Calculated properties

## bare W(110), reaction HfCl4 → HfCl3* + Cl* at a full inhibitor layer of 1,3-diisopropylimidazol-2-ylidene (bound by IiPr → C9H15N2* + ½ H2; 1.3 per nm²), less one molecule per cell,, 1.48 nm² cell, gas at 10 Pa
transition-state theory on rev-vdW-DF2//r²SCAN+rVV10 results
remark: not checked against measurements; from a constrained structure, not a true saddle; with estimated vibrations
log10 of the rate constant of the reaction from the adsorbed state in s⁻¹ (250 °C): 8.4

## methylated amorphous SiO2 (a model of SiOCH), with 2.8 Si-CH3 and 1.4 OH per nm², reaction O-[C3H9Si]* + Ru(EtCp)2 → O-Ru(EtCp)* + [C3H9Si]EtCp (Ru(EtCp)2 = bis(ethylcyclopentadienyl)ruthenium) at a full inhibitor layer of (dimethylamino)trimethylsilane (bound by SiMe3(NMe2) + H* → SiC3H9* + C2H7N; 0.7 per nm²), 1.45 nm² cell, gas at 10 Pa
transition-state theory on HSE06-D3(BJ)//r²SCAN+rVV10 results
remark: not checked against measurements; a higher saddle may lie on the way; from a constrained structure, not a true saddle; one patch of a glass that a learned potential made; the slab may have a lower form; with estimated vibrations
log10 of the rate constant of the reaction from the adsorbed state in s⁻¹ (250 °C): -25.6

## amorphous HfO2 with 6.7 OH per 100 Å² of surface, reaction O-[C3H9Si]* + Hf(NMe2)4 → O-Hf(NMe2)3* + [C3H9Si]NMe2 (Hf(NMe2)4 = tetrakis(dimethylamido)hafnium) at a full inhibitor layer of (dimethylamino)trimethylsilane (bound by SiMe3(NMe2) + H* → SiC3H9* + C2H7N; 2.5 per nm²), less one molecule per cell,, 1.19 nm² supercell, gas pressure 10 Pa
transition-state theory on optB88-vdW//r²SCAN+rVV10 results
remark: not checked against measurements; from a constrained structure, not a true saddle; one patch of a glass that a learned potential made; other bonds change too; with estimated vibrations
log10 of the rate constant of the reaction from the adsorbed state in s⁻¹ (250 °C): -8.3

## adsorbate-free amorphous Al2O3, reaction O-[C4H12NSi]* + HfCl4 → O-HfCl3* + [C4H12NSi]Cl* at a full inhibitor layer of (dimethylamino)trimethylsilane (bound by SiMe3(NMe2) → SiC4H12N* + CH3*; 0.9 per nm²), 1.11 nm² supercell, gas pressure 10 Pa
transition-state theory on optB88-vdW//r²SCAN+rVV10 results
remark: not checked against measurements; from a constrained structure, not a true saddle; one patch of a glass that a learned potential made; with estimated vibrations
log10 of the rate constant of the reaction from the adsorbed state in s⁻¹ (250 °C): -10.5

## clean (0001) facet of Ru, reaction [CHO2]* + Ru(tmm)(CO)3 → [CHO2]Ru(tmm)(CO)2* + CO (Ru(tmm)(CO)3 = tricarbonyl(trimethylenemethane)ruthenium) at a full inhibitor layer of HCOOH (bound by HCOOH → CHO2* + ½ H2; 7.6 per nm²), less one molecule per cell,, 1.57 nm² supercell, gas pressure 10 Pa
transition-state theory on rev-vdW-DF2//r²SCAN+rVV10 results
remark: not checked against measurements; from a constrained structure, not a true saddle; with estimated vibrations
log10 of the rate constant of the reaction from the adsorbed state in s⁻¹ (250 °C): -12.8

## a-Si3N4 slab terminated by NH2 (4.3 nm⁻²) and NH (4.3 nm⁻²), reaction N-[C2H6ClSi]* + MoO2Cl2 → N-MoOCl2(O[C2H6ClSi])* at a full inhibitor layer of dichlorodimethylsilane (bound by SiMe2Cl2 + H* → SiC2H6Cl* + HCl; 2.6 per nm²), less one molecule per cell,, 1.16 nm² supercell, gas pressure 10 Pa
transition-state theory on optB88-vdW//r²SCAN+rVV10 results
remark: not checked against measurements; its edge-sharing tetrahedra may be unusually reactive; one patch of a glass that a learned potential made; the slab has a lower form; with estimated vibrations
log10 of the rate constant of the reaction from the adsorbed state in s⁻¹ (400 °C): -6.3